Computed values

1. CoAg (space group P63/mmc): EAM (force field) bulk modulus 149 GPa
2. Gd2BiO2 (space group I4/mmm), (101) surface, 7.4 Å film: GGA-PBEsol density of states within about 0.2 eV of the Fermi level 0.282 states/eV per atom, spin polarisation near the Fermi level -30.67 %, largest spin moment on one atom 6.762 μB
3. AlNbO4 (space group Cmmm): DFT-LDA volume 10.0 Å³ per atom
4. trigonal Ag1 Co1 Sb2 (10-10) surface (space group P-3m1), 3.5 Å film: DFT-LDA theoretical band gap 0.00 eV
5. Si2N2O (space group Cmc21), (010) surface, 5.5 Å film: PBE0@PBE theoretical smallest direct gap 4.976 eV
6. zeta′-Ag₂Ga (10-10) surface, 20.3 Å film: GGA-PBE density of states within about 0.2 eV of the Fermi level 0.345 states/eV per atom
7. monoclinic S1 Se1 Sn1 (space group P2₁/m), two-dimensional structure, 2 layers: PBE+D3(BJ) cleavage energy 0.35 J/m²
8. Ni1 Pd1 Si2, (010) thin film, about 11 Å thick (on the ordered crystal's own axes), with Sn for the outermost Si: GGA-PBE work function 4.39 eV
9. tetragonal ordered Sc₀.₅Al₀.₅N (space group P-4m2): GGA-PBE volume 12.6 Å³ per atom
10. orthorhombic Ag1 Cu1 S1 (space group Cmcm), Co_Cu, under +1.5% of biaxial strain in the (001) plane, 1 in 8: PET-OMat-S (machine-learned potential) substitution energy 0.88 eV
11. rhombohedral Mg1 S2 (11-20) surface (space group R-3m), 9.8 Å film: rVV10 (remark: doubtful: it includes the strain energy of another functional's geometry) surface energy 0.76 J/m²
12. trigonal Cr1 N6 Nb2 Ta3 (space group P3): GGA-PBEsol density of states within about 0.4 eV of the Fermi level 0.339 states/eV per atom, spin polarisation near the Fermi level 51.43 %, energy of mixing from TaNbN2 and TaCrN2 in the P-6 structure 49.62 meV/atom
13. Si3N4, (0001) film, about 7 Å thick, with P for the outermost N: PBE+D3(BJ) ionization energy 5.80 eV
14. Pd4SiGe3 (space group Pm): r²SCAN (remark: doubtful: it includes the strain energy of another functional's geometry) energy of mixing from PdGe and PdSi in the Pnma structure 4.036 meV/atom
15. orthorhombic ordered Hf₀.₂₅Ti₀.₇₅ (space group Imm2): GGA-PBE formation energy 0.03 eV per atom
16. AgRu (space group P-6m2): PET-OMat-S (machine-learned potential) volume 15.6 Å³ per atom